| Crystal | System | Functional | Remark | C 1s ΔBE due to the defect (initial state, single atom, r = 0.0 Å from the defect centre) [eV] | Initial-state ΔBE(Si 2p) due to the defect (avg. of 3 atoms, 1.8 Å from defect center) [eV] | Defect-induced ΔE_B(C 1s) (initial state, averaged over 2 atoms 3.0 Å from the defect center, lower of 2 distinct values there) [eV] | Initial-state C 1s core-level shift (CLS) in binding energy due to the defect for a single atom at 3.0 Å from its centre (higher in value of 2 inequivalent sites there) [eV] | Si 2p ΔBE due to the defect (initial state, single atom, r = 3.1 Å from the defect centre) [eV] | Defect-induced chemical shift of the carbon 1s binding energy (initial state, one atom, lower-valued of 2 environments at 3.1 Å from the defect centre) [eV] |
|---|---|---|---|---|---|---|---|---|---|
| model 4 of a 4H-SiC slab with SiO2-covered polar surfaces | C dangling bond (backed by three Si) (charge -1; 0.8 Å into the 4H-SiC from the interface at the C face (000-1) of 4H-SiC; nearest its centre are C at 0.0 Å, Si at 1.8 Å and Si at 1.8 Å) in a stack | PBEsol on HSE06 geometries | atoms' shifts narrowly missed their lab check; one small model of the interface | -1.73 | -0.84 | -0.60 | -0.54 | -0.48 | -0.62 |